Compound & Space group & Theory & Result \\
\hline
Cs4LiAg3Te2S2 & P2 & r2SCAN with spin-orbit coupling & CBM spin splitting (r2SCAN) 0.000 meV; linear-in-k spin-splitting parameter of the conduction band edge from r²SCAN 0.05 eV Å; proportion of Rashba-type spin texture at the CB edge calculated with r²SCAN 0.00 %; valley splitting energy at the top of the valence band with the r2SCAN meta-GGA 0.000 meV \\
Cd$_{7}$Mg$_{16}$Bi$_{2}$Te$_{23}$ & P1, no. 1 & r2SCAN with spin-orbit coupling & CBM spin splitting (r2SCAN) 227 meV; linear-in-k spin-splitting parameter of the conduction band edge from r²SCAN 1.29 eV Å; proportion of Rashba-type spin texture at the CB edge calculated with r²SCAN 8 %; proportion of conduction band edge spin polarization along one axis, r2SCAN meta-GGA 77 %; overall proportion of CBM spin polarization along one axis from r2SCAN 77 %; valley splitting energy at the top of the valence band with the r2SCAN meta-GGA 0.000 meV \\